First-principles data

hexagonal gallium telluride, free-standing 2D crystal, layer count 1 by PBE+D3(BJ) => ionization energy 5.3 eV; vs measured: GaTe (C2/m): ionisation energy 4.95 eV
(101̄0)-oriented wurtzite mercury telluride surface (P6₃mc), thickness t = 8.0 Å by PBEsol => surface energy 0.2 J/m²
AlCInO (P3m1) by MACE-MPA-0 (machine-learned potential) (remark: without LO-TO splitting) => highest zone-center phonon 561 cm⁻¹
(100)-oriented Al₃As₂Ga₂P₃ surface (Imm2), thickness t = 7.9 Å by LDA => electron affinity 4.3 eV
Cl₄LaLu₃O₄ (I4mm) by r2SCAN (remark: doubtful: it includes the strain energy of another functional's geometry) => formation energy -3.3 eV per atom
(101̄0)-oriented anti-CdI2-type dititanium oxide surface, thickness t = 10.3 Å by LDA => density of states within about 0.2 eV of the Fermi level 1.225 states/eV per atom
Ge₅Sn (P3m1) by MACE-MPA-0 (machine-learned potential) => volume 25 Å³ per atom
ordered ZnSe₀.₂₅S₀.₇₅ (P4̄3m) by MS2 (remark: doubtful: it includes the strain energy of another functional's geometry) => energy of mixing from ZnS and ZnSe in the F-43m structure 6.430 meV/atom
C₂CrMo₃N₂ (P3̄m1) by PBEsol (remark: doubtful; without LO-TO splitting) => highest zone-center phonon 719 cm⁻¹
gallium(II) sulfide, free-standing 2D crystal by PBE+D3(BJ) => electron affinity 3.9 eV
BrCl₁₁Cs₄Pb₄ (Pm) by LDA => hole mass (harmonic mean over directions) 1.601 m_e, energy of mixing from CsPbBr3 and CsPbCl3 in the Pnma structure 0.812 meV/atom
AlB₃N₂P₂ (Cm), neutral phosphorus-site vacancy (3-fold site), simulation box of 32 atoms by PBE+D3(BJ) (remark: doubtful) => net spin moment of the cell 0.403 μB, largest spin moment on one atom 0.018 μB
Mg₂N₄SiSn (I4̄) by PET-MAD-S 1.6 (machine-learned potential) => volume 12 Å³ per atom
CdI2-type nickel dioxide, free-standing 2D crystal, 2-layer by HSE06 => electron affinity 6.9 eV
AlInO₆Y₂ (R3) by r2SCAN => formation energy -3.2 eV per atom
low cristobalite (silica), (001) face, thickness t = 7.1 Å by LDA => electron affinity 5.0 eV; vs measured: SiO2 (amorphous): electron affinity 0.9 eV (300 K, approximate)